DFT results

LAK on r2SCAN geometries gives an O atom (bonded to 3 Ga; 3.18 Å from the defect) at interstitial H (charge -1; as H on metal; nearest metals Ga at 1.5 Å, Ga at 2.7 Å, Ga at 2.8 Å, Ga at 2.9 Å and Ga at 3.1 Å) in amorphous In-Ga oxide (In:Ga = 1:5) (remark: such values missed their lab check; a learned potential made the glass; usually not the lowest form at this charge) a ¹⁷O quadrupolar coupling constant C_Q of 5.31 MHz.

DFT-HSE06 gives Al on Hf's site next to interstitial H in HfZrO4 (Pc) (polar orthorhombic phase, Hf and Zr in alternate (001) planes, charge -1, spin 1/2, about C1 symmetry, nucleus: Zr with 7 O at 2.06 to 2.48 Å, with the most spin) (remark: hardly checked against measurements for such a metal; this charge is never the stable one; much of the isotropic part may be the PAW potential's error; the isotropic part is numerically unsure by about 3 MHz; the orbital term is left out, and may be large; the isotropic part lacks core polarization) a ⁹¹Zr Fermi contact term A_iso of 74.0 MHz.

r2SCAN+rVV10//rev-vdW-DF2 gives the OsOF5 crystal (molecular crystal, C₂ᵥ⁹ (Pna2₁), Z = 4) (remark: the same calculation in rev-vdW-DF2 missed its lab check on differences between like compounds) a sublimation energy at 0 K without ZPE of 64.5 kJ mol⁻¹ and an enthalpy of sublimation at 298 K of 59.4 kJ mol⁻¹.

DFT-HSE06 gives a silver substitutional on titanium (AgTi) in tetragonal strontium titanate (I4/mcm, tetragonal) (charge -1, spin 1, about C1 symmetry, nucleus: Ag with 6 O at 2.07 to 2.09 Å, part of the defect and with the most spin) (remark: some of the distortion may be the host's own) a Voronoi atomic spin population ρ of 0.877 electrons, a local s-channel spin population (PAW-sphere projection) of -0.008 electrons, a site-projected net spin of p character (PAW sphere) of -0.010 electrons, a d-orbital spin population in the atom's PAW sphere of 0.915 electrons and a f-projected spin magnetization within the atom's PAW sphere of -0.001 electrons.

r2SCAN+rVV10 gives a ferroelectric o-phase (Pca21) ZrO2 (001) layer between two grounded O-terminated IrO2 (100) contacts (8 cation planes thick, rutile IrO2 strained to fit the film, single domain, polarization counted from cubic fluorite, polarized from bottom to top, with one O moved from the film's outermost layer into the electrode at the top interface, one per 80 Å², neutral cell, planes counted from the interface that the polarization points away from) (remark: not checked against measurements; an electrode reconstructed; the film didn't stay uniform, so its phase and any polarization are only the starting ones) a ΔE_band relative to EF at cation plane no. 7 (defective − defect-free) of -0.18 eV and a ΔE_band relative to EF at cation plane no. 8 (defective − defect-free) of -0.04 eV.

harmonic transition-state theory on RPBE//rev-vdW-DF2 gives the reaction SiH3CH3* → SiH2CH3* + H* on Si-terminated NbSi2(10-12) precovered with 7.8 CH3O per nm² (1.53 nm² cell) (remark: the surface itself rearranges; an adsorbed state may be short-lived; the layer rearranges into a higher form than its reference, and a lower one may exist; the barrier may be far too high, as the top wasn't joined to the reactant; no saddle, as the path falls straight to the products; the reactant is unbound in this method, so this means little) a log10 of the forward rate constant in s⁻¹ at 200 °C of -11.9, a log10 of the forward rate constant in s⁻¹ at 300 °C of -8.1 and a log10 of the forward rate constant in s⁻¹ at 400 °C of -5.3.

r2SCAN+rVV10 gives the etch step *TiF2 + HCl(g) → *TiF2-Cl + H (on 1 O) (HCl splitting its H-Cl bond) on fluorinated anatase TiO2(101), with 5.2 terminal F and 5.2 bridging F per nm² (1.16 nm² cell) (remark: charges from the smooth valence density) an atoms-in-molecules charge on the reacting oxygen atom in the transition structure of -1.26 e, an atoms-in-molecules charge on the reacting titanium atom in the transition structure of 2.36 e, an atoms-in-molecules charge on the reacting chlorine atom in the transition structure of -0.49 e and an atoms-in-molecules charge on the reacting hydrogen atom in the transition structure of 0.54 e.

LAK on r2SCAN geometries gives an O atom (bonded to 2 In and 2 Ga; 2.78 Å from the defect) at an O vacancy (charge +2; the missing O was bonded to 2 In and 2 Ga; nearest metals In at 2.2 Å, Ga at 2.3 Å, Ga at 2.4 Å, In at 2.7 Å and Ga at 3.3 Å) in amorphous InGaZnO4 (remark: such values missed their lab check; a learned potential made the glass) a ¹⁷O quadrupolar coupling constant C_Q of -3.19 MHz.